DFT results

gas-phase reaction Al(CH3CH(CH2)CH3)2(CH2CHCH2) → Al(CH3CH(CH2)CH3)2 + CH2CHCH2 | optB88-vdW//PBE0-D3(BJ) (remark: not checked against measurements) | 298 K enthalpy of reaction: 267.4 kJ mol⁻¹
β-Si3N4(0001) with 6.0 OH/nm² and 6.0 NH/nm², reaction O-H* + Ru(tmm)(CO)3 → O-Ru(CO)3(tmm·H)* (Ru(tmm)(CO)3 = tricarbonyl(trimethylenemethane)ruthenium) at a full inhibitor layer of bis(dimethylamino)dimethylsilane (bound by SiMe2(NMe2)2 + H* → SiC4H12N* + C2H7N; 2.0 per nm²), less one molecule per cell,, 1.50 nm² cell | r²SCAN+rVV10 (remark: the slab has a lower form) | dTS(H–C), reacting atoms: 1.20 Å | dTS(Ru–O), reacting atoms: 3.00 Å | dTS(O–H), reacting atoms: 1.61 Å | dTS(Ru–C), reacting atoms: 2.55 Å